DFT results

| formula | symmetry | case | functional | remark | formation energy E_f [eV] |
|---|---|---|---|---|---|
| ordered Cd0.5Hg0.5S0.25Se0.75 | Pm | neutral vacancy on the Se sublattice (site 3 of 3), 32-atom cell, from the pure elements | OFR2 | doubtful: it includes the strain energy of another functional's geometry | 2.04 |
| Ga7N2P2As3 | P1 | neutral vacancy on the Ga sublattice (site 4 of 7), 28-atom cell, from the pure elements | DFT (PBEsol) | doubtful | 2.79 |
| Sc3SiSe2 | C2/c | neutral H interstitial, 36-atom cell, from the pure elements | PET-OMAD-S (machine-learned potential) | - | 0.21 |
| RhCu2Al4 | Cmmm | neutral vacancy on the Al sublattice (12-fold site), 42-atom cell, from the pure elements | r2SCAN meta-GGA | doubtful | 1.97 |
| BaRh6Ge4 | P-6m2 | neutral vacancy on the Rh sublattice (5-fold site), 33-atom cell, from the pure elements | DFT-LDA | doubtful: it includes the strain energy of another functional's geometry | 1.97 |
| Fr2NaInBr6 | Fm-3m | neutral Fr self-interstitial, 30-atom cell, from the pure elements | DFT (PBEsol) | - | 0.86 |
| NiCu15 | P-6m2 | neutral vacancy on the Cu sublattice (site 1 of 5), 48-atom cell, Cu-rich | SOGGA11 | doubtful: it includes the strain energy of another functional's geometry | 0.42 |
| Mg3GaAlN4 | Cc | neutral Al-on-Mg antisite (site 3 of 3), 36-atom cell, from the pure elements | DFT (PBEsol) | - | 1.61 |
| Li4Ca3Si2N6 | C2/m | neutral vacancy on the Ca sublattice (12-fold site), 30-atom cell, from the pure elements | MACE-MPA-0 (machine-learned potential) | - | 3.56 |
| IrCo6Ni5 | Cmmm | neutral Co vacancy (next to 4 Co, 1 Ir and 7 Ni), 36-atom cell, from the pure elements | MACE-MPA-0 (machine-learned potential) | - | 1.60 |
| TaRu2RhAl2 | P4mm | neutral Rh vacancy (site 1 of 2), 48-atom cell, from the pure elements | r2SCAN+SOC | doubtful: it includes the strain energy of another functional's geometry | 2.85 |
| Rb2LaBiSe4 | P2/m | neutral antisite Bi on the La sublattice, 32-atom cell, from the pure elements | r2SCAN meta-GGA | - | 4.74 |
| Ga6P5Sb | Cm | neutral antisite Ga on the P sublattice (site 3 of 3), 36-atom cell, from the pure elements | HSE06 hybrid DFT | doubtful: it includes the strain energy of another functional's geometry | 1.89 |
| SrIr2Si2 | I4/mmm | neutral Ir interstitial, 25-atom cell, from the pure elements | HSE06 hybrid DFT | doubtful: it includes the strain energy of another functional's geometry | 2.01 |
| Lu2Si2O7 | P21/m | neutral O vacancy (site 5 of 5), 44-atom cell, from the pure elements | SevenNet-0 (machine-learned potential) | - | 6.32 |
| Sr2In | I4/mmm | neutral antisite In on the Sr sublattice, 27-atom cell, In-rich | PET-MAD-S 1.6 (machine-learned potential) | - | -0.05 |